Simulation summary

Calculations on Ta2CCl2 (R-3m) (no spin) with r2SCAN+rVV10 yield a cell volume per atom of 15.7 Å³ per atom.
With r2SCAN+rVV10, we obtain for molybdenum(V) oxybromide (No. 102) a maximum altermagnetic splitting ΔE_max of 0.06 eV, a mean altermagnetic spin-splitting energy ⟨ΔE⟩ of 0.014 eV and an altermagnetic (AM) stabilisation energy ΔE = min(E_non-AM) − min(EAM) of 1.4 meV per magnetic atom.